| compound | symmetry | system | method | volume [Å³/atom] |
|---|---|---|---|---|
| MgCu2VO4 | P-6m2, hexagonal | under biaxial strain of -1.5% in the (0001) plane | GGA-PBE | 12 |
| AlBiO3 | R-3, rhombohedral | under biaxial strain of +1.2% in the (0001) plane | r²SCAN+D4 | 14 |
| CdCuZnTe3 | Imm2, orthorhombic | - | GGA-PBE | 31 |
| ordered InP0.2As0.8 | I-4m2, tetragonal | - | r²SCAN | 28 |
| Pd5AuSn2 | Amm2 | - | GGA-PBEsol | 16 |
| ordered AgI0.5Br0.5 | P4/mmm, tetragonal | - | GGA-PBE | 26 |
| ordered Ge0.5Sn0.5O2 | Cmmm, orthorhombic | +3% [010] uniaxial strain | GGA-PBEsol | 11 |
| TiNbSi4 | F222 | +0.8% uniaxial strain along [100] | GGA-PBE | 15 |
| WReS2Se2 | P-6m2 | - | PBE+D3(BJ) | 18 |
| ScTi3C4 | Cmmm, orthorhombic | under biaxial strain of +1.5% in the (010) plane | GFN1-xTB (tight binding) | 10 |
| ordered Nb0.5Ta0.5Si | Pmm2, orthorhombic | at a pressure of 2.5 GPa | r²SCAN | 15 |
| monoclinic GaAlO3 | C2/m | - | GGA-PBEsol | 10 |
| Mg4NSbCl2 | I-4m2, tetragonal | - | SevenNet-0 (machine-learned potential) | 21 |
| Fe2CoMn | P4/mmm, tetragonal | - | GGA-PBEsol | 11 |
| V2CoNiSi8 | R3m, rhombohedral | under biaxial strain of +1% in the (0001) plane | GGA-PBE | 14 |
| ordered AlP0.8As0.2 | I-4, tetragonal | - | PBE+D3(BJ) | 21 |